Simulation summary

the reaction Ru(acac)2(CO)2* → Ru(acac)(CO)2* + acac* on Ru(10-15) precovered with 8.9 H per nm², 1.69 nm² cell, acac: acetylacetonate by optB88-vdW//rev-vdW-DF2 (remark: the same calculation in rev-vdW-DF2 missed its lab check on clean surfaces' barriers; the barrier may be too high, as the path starts above the reactants' lowest state; the clean surface was searched harder than the layer; DFT didn't follow the whole path; it binds differently on the clean surface; the clean surface's value is doubtful) → transition-state destabilization relative to the clean surface, both energies referenced to the gas (positive = less stable) 1.51 eV
dissociation of adsorbed H2O2 into 2 adsorbed OH on Ir(111) at a Cl precoverage of 7.8 nm⁻², in-plane cell area 1.03 nm² by r²SCAN+rVV10//rev-vdW-DF2 (remark: the same calculation in rev-vdW-DF2 missed its lab check on clean surfaces' barriers; the saddle has no imaginary mode on a rigid slab; the layer rearranges into a higher form than its reference, and a lower one may exist; the search may have missed a lower arrangement of the layer; the saddle is mainly another motion than the bond's breaking) → transition-state destabilization relative to the clean surface, both energies referenced to the gas (positive = less stable) 0.15 eV